{"compound": "CH3Cl3Sn", "space_group": "Pnma", "method": "r2SCANh", "calculated band gap [eV]": 5.03}
{"compound": "Sc2InS", "space_group": "R-3m", "method": "DFT-HSE06", "calculated band gap [eV]": 0.00}
{"compound": "fluorite CaF2", "method": "DFT-HSE06", "calculated band gap [eV]": 9.35, "experiment": "band gap = 12.0 eV (approximate value)"}
{"compound": "LuOF", "space_group": "R-3m", "system": "on the lattice of DyOF", "method": "HISS", "calculated band gap [eV]": 7.38}